Computed values

At the the RPA on the volume (on r²SCAN's orbitals) level, La3YO6 [C2/m] shows a volume in the random-phase approximation of 15.86 Å3/atom.
According to r2SCAN, the (11-1) surface of FeNiAs2 [P21/m] has a work function Φ of 4.93 eV.
According to r2SCAN, monoclinic Mo2Zr2Si [C2/m] has an atomic volume of 17.7 Å3/atom.
According to r²SCAN+U, triclinic VZn3O5 [P-1] has a formation enthalpy of -1.90 eV atom⁻¹.
At the HSE06 level, monoclinic WRb4S5 [P2_1/m] shows a calculated band-gap energy of 1.43 eV.
According to r2SCAN, orthorhombic CaSrGe [Pnma] has a D_calc of 3.64 g/cm^3, a formation energy with respect to competing phases of -32 meV/atom and a cohesive energy of the solid of 3.32 eV atom⁻¹.
According to r2SCAN, Mg3Ta2N4 [Cm] has an atomic volume of 11.5 Å3/atom.
At the r2SCAN level, Lu2RuO6 [P212121] shows an atomic volume of 12.2 Å3/atom.